First-principles data

crystal & space group & system & theory & remark & substitution energy [eV] \\
\hline
USbTe & P4/nmm & Br substituting for Te, 1 in 8 & r2SCAN meta-GGA & doubtful: it includes the strain energy of another functional's geometry & -0.53 \\
Y$_4$Pd$_3$Cu & No. 25 & point defect Sr$_{\mathrm{Y}}$ (next to 7 Pd), site fraction 1/16 & PET-OMat-S (machine-learned potential) & - & 0.87 \\
Ni3Ge2 & P2/c & Ga substituting for Ge (6-fold site), 1 in 12 & MS-PBEl & doubtful: it includes the strain energy of another functional's geometry & -0.24 \\
MgYAl & P31m & Ge substituting for Al (next to 3 Mg and 6 Y), 1 in 9 & DFT (PBEsol) & - & -1.10 \\
TaNbAsP & P1 & Ge substituting for P (next to 2 Nb and 4 Ta), 1 in 12 & HSE06 hybrid DFT & - & 1.81 \\
HgZnSTe & P2 & Bi substituting for Te (next to 1 Hg and 3 Zn), 1 in 6 & HSE06+D3(BJ) & - & 1.95 \\
MoSi2-type Ti$_2$Pd & - & point defect Be$_{\mathrm{Pd}}$, site fraction 1/9 & HSE06 hybrid DFT & doubtful: it includes the strain energy of another functional's geometry & 1.62 \\
HfSb & P213 & Zr substituting for Hf, 1 in 16 & PET-OMAD-S (machine-learned potential) & - & -0.36 \\
Ni$_2$Ge & No. 194 & point defect Pb$_{\mathrm{Ge}}$, site fraction 1/12 & DFT (PBEsol) & - & 2.06 \\
MgSc$_2$In & No. 63 & point defect Pb$_{\mathrm{In}}$, site fraction 1/12 & mBEEF & doubtful: it includes the strain energy of another functional's geometry & -0.01 \\
CoPdNi2Te6 & R3 & Mn substituting for Ni (next to 1 Pd and 6 Te), 1 in 6 & vdW-DF2 & doubtful: it includes the strain energy of another functional's geometry & -0.26 \\
Ti2CrCoPt2Al2 & P-4m2 & Cu substituting for Pt (site 1 of 2), 1 in 8 & r2SCAN meta-GGA & doubtful & 2.50 \\